| compound | case | functional | quadrupole coupling constant CQ(²⁷Al) [MHz] | atomic spin population (Voronoi partitioning) [electrons] |
|---|---|---|---|---|
| wurtzite AlN | Li at the Al position complexed with Si at the Al position, charge 0, spin 1/2, about C1 symmetry, nucleus: Al with 4 N at 1.87 to 1.91 Å, 1.89 Å from the atom with the most spin, the lower in isotropic coupling's size of 2 such | r2SCAN on HSE06 geometries | 5.24 | -0.005 |